Computed values

the Σ9 (111)/(-1-15)[1-10] asymmetric tilt grain boundary in bcc Ta by r2SCAN (remark: not checked against measurements) => work of cleaving the perfect crystal on the boundary's planes 5.83 J/m²